DFT results

With WC, we obtain for a sheet of Bi2Br3Cl3 (remark: doubtful: it includes the strain energy of another functional's geometry) a mixing energy relative to isostructural BiBr<sub>3</sub> and BiCl<sub>3</sub> sheets of 0.980 meV/atom.
With PBEsol, we obtain for a nanosheet of Bi2 Br1 Cl5 (remark: doubtful: the cell and its end members may not have kept one structure) a mixing energy relative to isostructural BiBr<sub>3</sub> and BiCl<sub>3</sub> sheets of 0.501 meV/atom.